Computed values

Formula; Space group; System; Functional; Film's refractive index n at 190 nm; Film's extinction coefficient k at 190 nm
monoclinic Pd3Ca7O12; C2; gap: HSE06, wavelength: 190, period: 100, width: 30, height: 150; r2SCAN with the gap of HSE06, with independent particles; 2.23; 1.21